RPBE//rev-vdW-DF2 predicts that CH$_{3}$C(CH$_{3}$)O* dissociation to CH$_{3}$C(CH$_{2}$)O* + H* at the (0001) surface of ruthenium (remark: the reactant is unbound in this method, so this means little) has an activation energy (E$_{a}$) relative to the adsorbed reactant state of 0.37 eV. rev-vdW-DF2 gives SiH$_{3}$SiH$_{2}$* dissociation into SiH$_{3}$* and SiH$_{2}$* on Mo(111) (remark: this method missed its lab check) an activation energy (E$_{a}$) relative to the adsorbed reactant state of 0.16 eV.